Compound	Symmetry	Case	Method	Remark	Result
zirconium palladium nickel germanide (Zr2PdNiGe4)	Pm, #6	-	DFT (PBEsol)	-	density of electronic states g(E) within roughly 0.4 eV on either side of the Fermi level 0.363 states/eV per atom
UAu2Al2	Cmme	Lu substituting for U, 1 in 6	DFT (LDA)	not the ground state	density of electronic states g(E) within roughly 0.4 eV on either side of the Fermi level 1.589 states/eV per atom; spin polarisation of the electronic states near the Fermi level 65.99 %; total spin magnetic moment of the cell 11.38 μ_B; largest single-site spin moment (m_max) 2.142 μ_B